compound & case & method & remark & result \\
\hline
wurtzite Al0.83Sc0.17N with Y on 12.5% of the cation sites & stress-free, one quasi-random Al34Sc8Y6N48 cell & r²SCAN+rVV10 & - & mean Bader charge of Al 2.49 e; mean Bader charge of Y 1.96 e; mean Bader charge of Sc 1.88 e; mean Bader charge of N -2.32 e \\
Ca-Hf co-doped h-BN-like AlN (25% Ca, 25% Hf of cation sites), constrained to be planar & fully relaxed, single Al$_{24}$Ca$_{12}$Hf$_{12}$N$_{48}$ SQS & r²SCAN+rVV10 & - & mean Bader charge of Al 2.49 e; mean Bader charge of Ca 1.41 e; mean Bader charge of Hf 2.33 e; mean Bader charge of N -2.18 e \\
wurtzite AlN with Mg on 16.7% of the cation sites and Hf on 16.7% of the cation sites & (0001) film at -1% biaxial strain, one quasi-random Al32Mg8Hf8N48 cell & r²SCAN+rVV10 & - & mean Bader charge of Al 2.50 e; mean Bader charge of Mg 1.69 e; mean Bader charge of Hf 2.31 e; mean Bader charge of N -2.33 e \\
monoclinic P21/c HfO$_2$ with 6.25% Al substitution on the cation sublattice and, on the O sublattice, 1.56% charge-compensating plus 1.56% uncompensated vacancies & fully relaxed, single Hf$_{30}$Al$_2$O$_{62}$ SQS & r²SCAN+rVV10 & - & mean Bader charge of Al 2.59 e; mean Bader charge of Hf 2.68 e; mean Bader charge of O -1.38 e \\
wurtzite AlN co-doped with Be (4.17% of cation sites) and Zr (4.17% of cation sites) & fully relaxed, single Al$_{44}$Be$_2$Zr$_2$N$_{48}$ SQS & r²SCAN+rVV10 & - & mean Bader charge of Al 2.50 e; mean Bader charge of Be 1.73 e; mean Bader charge of Zr 2.30 e; mean Bader charge of N -2.46 e \\
Al$_{0.75}$Sc$_{0.25}$N:Lu (8.33 cat%), layered hexagonal structure with the layers fixed flat & fully relaxed, single Al$_{32}$Sc$_{12}$Lu$_4$N$_{48}$ SQS & r²SCAN+rVV10 & - & mean Bader charge of Al 2.51 e; mean Bader charge of Lu 1.92 e; mean Bader charge of Sc 1.88 e; mean Bader charge of N -2.30 e \\
rock salt Al0.75Sc0.25N with Gd on 8.33% of the cation sites & stress-free, one quasi-random Al32Sc12Gd4N48 cell & r²SCAN+rVV10 & - & mean Bader charge of Al 2.52 e; mean Bader charge of Sc 1.89 e; mean Bader charge of Gd 1.86 e; mean Bader charge of N -2.31 e \\
zinc blende Al$_{0.75}$Sc$_{0.25}$N doped with 8.33% Y on the cation sites & fully relaxed, single Al$_{32}$Sc$_{12}$Y$_4$N$_{48}$ SQS & r²SCAN+rVV10 & - & mean Bader charge of Al 2.48 e; mean Bader charge of Sc 1.86 e; mean Bader charge of Y 1.95 e; mean Bader charge of N -2.28 e \\
monoclinic (P21/c) Hf0.5Zr0.5O2 with Al on 12.5% of the cation sites and compensating vacancies on 3.12% of the O sites & clamped to the polar phase's (111) plane at +2% biaxial strain, in its own lowest orientation, one quasi-random Hf14Zr14Al4O62 cell & r²SCAN+rVV10 & - & mean Bader charge of Al 2.59 e; mean Bader charge of Hf 2.70 e; mean Bader charge of Zr 2.67 e; mean Bader charge of O -1.38 e \\
Al$_{0.75}$Sc$_{0.25}$N in the sodium chloride structure with Zn occupying 18.8% of the cation positions and 6.25% of the N positions left vacant to balance the charge & fully relaxed, single Al$_{27}$Sc$_{12}$Zn$_9$N$_{45}$ SQS & r²SCAN+rVV10 & - & mean Bader charge of Al 2.51 e; mean Bader charge of Sc 1.89 e; mean Bader charge of Zn 1.08 e; mean Bader charge of N -2.23 e \\
Mg-doped Al$_{0.67}$Sc$_{0.33}$N in the planar-constrained layered hexagonal phase (18.8% cation substitution, compensating vacancies at 6.25% of N sites) & fully relaxed, single Al$_{23}$Sc$_{16}$Mg$_9$N$_{45}$ SQS & r²SCAN+rVV10 & - & mean Bader charge of Al 2.49 e; mean Bader charge of Sc 1.87 e; mean Bader charge of Mg 1.68 e; mean Bader charge of N -2.27 e \\
w-AlN:B with B at 8.33% of cation sites & (0001) film, -3% biaxial strain, one Al$_{44}$B$_4$N$_{48}$ SQS & r²SCAN+rVV10 & - & mean Bader charge of Al 2.50 e; mean Bader charge of B 2.22 e; mean Bader charge of N -2.48 e \\
tetragonal (P42/nmc) phase of HfO$_2$ doped with Al on 6.25% of cation sites, with 1.56% of the O sites vacant for charge compensation & epitaxially strained to the (001) plane of the polar phase at +1% biaxial strain, in its own lowest-energy orientation, single Hf$_{30}$Al$_2$O$_{63}$ SQS & r²SCAN+rVV10 & the tetragonal cell is distorted, and is tetragonal only on average & mean Bader charge of Al 2.58 e; mean Bader charge of Hf 2.73 e; mean Bader charge of O -1.38 e \\
wurtzite AlN co-doped with Zn (25% of cation sites) and Ta (12.5% of cation sites) & fully relaxed, single Al$_{30}$Zn$_{12}$Ta$_6$N$_{48}$ SQS & r²SCAN+rVV10 & - & mean Bader charge of Al 2.50 e; mean Bader charge of Ta 2.51 e; mean Bader charge of Zn 1.11 e; mean Bader charge of N -2.15 e \\
wurtzite AlN with Ca on 16.7% of the cation sites and Ti on 16.7% of the cation sites & (0001) film at -1% biaxial strain, one quasi-random Al32Ca8Ti8N48 cell & r²SCAN+rVV10 & - & mean Bader charge of Al 2.49 e; mean Bader charge of Ca 1.43 e; mean Bader charge of Ti 2.02 e; mean Bader charge of N -2.23 e \\
Al$_{0.67}$Sc$_{0.33}$N:B (16.7 cat%), layered hexagonal structure with the layers fixed flat & in-plane lattice fixed to that of wurtzite (0001) at 0% biaxial strain, one Al$_{24}$Sc$_{16}$B$_8$N$_{48}$ special quasirandom structure & r²SCAN+rVV10 & - & mean Bader charge of Al 2.50 e; mean Bader charge of Sc 1.88 e; mean Bader charge of B 2.25 e; mean Bader charge of N -2.25 e \\